{"formula": "TiTaRe2", "sg": "Fm-3m", "xc": "GGA-PBE", "density of states within about 0.4 eV of the Fermi level [states/eV per atom]": 0.540}
{"formula": "hexagonal Ca2Y2CAs2", "sg": "No. 187", "case": "Se_As, 25% Se", "xc": "r²SCAN", "remark": "doubtful", "density of states within about 0.4 eV of the Fermi level [states/eV per atom]": 0.274}
{"formula": "filled skutterudite LaFe4P12", "xc": "r²SCAN", "remark": "doubtful", "density of states within about 0.4 eV of the Fermi level [states/eV per atom]": 0.289}
{"formula": "tetragonal Fe4Co3Pt", "sg": "No. 123", "xc": "r²SCAN", "density of states within about 0.4 eV of the Fermi level [states/eV per atom]": 0.625, "spin polarisation near the Fermi level [%]": -56.23, "largest spin moment on one atom [μB]": 3.156}
{"formula": "orthorhombic MgScB4", "sg": "No. 47", "case": "neutral B_i, 24-atom cell", "xc": "GGA-PBEsol", "density of states within about 0.4 eV of the Fermi level [states/eV per atom]": 0.200}
{"formula": "hexagonal NbMo2TaS8", "sg": "No. 187", "case": "neutral Ta_Mo, 36-atom cell", "xc": "LDA", "remark": "doubtful", "density of states within about 0.4 eV of the Fermi level [states/eV per atom]": 0.429}
{"formula": "orthorhombic MoFeP", "sg": "No. 62", "xc": "GGA-PBEsol", "density of states within about 0.4 eV of the Fermi level [states/eV per atom]": 0.815}
{"formula": "monoclinic Hf4ZrCN4", "sg": "No. 8", "xc": "GGA-PBEsol", "density of states within about 0.4 eV of the Fermi level [states/eV per atom]": 0.263}
{"formula": "tetragonal Fe2Co3", "sg": "No. 139", "case": "neutral v_Co (8-fold site), 25-atom cell", "xc": "GGA-PBE", "density of states within about 0.4 eV of the Fermi level [states/eV per atom]": 0.799, "spin polarisation near the Fermi level [%]": -59.63, "net spin moment of the cell [μB]": 50.89, "largest spin moment on one atom [μB]": 2.756}
{"formula": "rhombohedral PtAuSn4", "sg": "No. 166", "case": "Bi_Sn (10-fold site), 1 in 16", "xc": "GGA-PBE", "density of states within about 0.4 eV of the Fermi level [states/eV per atom]": 0.487}
{"formula": "LaMn2Ge2", "sg": "I4/mmm", "case": "Al substituting for Ge, 1 in 10", "xc": "GGA-PBEsol", "density of states within about 0.4 eV of the Fermi level [states/eV per atom]": 0.716, "spin polarisation near the Fermi level [%]": -24.39, "net spin moment of the cell [μB]": 19.21, "largest spin moment on one atom [μB]": 2.029}
{"formula": "Nb2CSn MAX phase", "sg": "P63/mmc", "xc": "GGA-PBE", "density of states within about 0.4 eV of the Fermi level [states/eV per atom]": 0.484}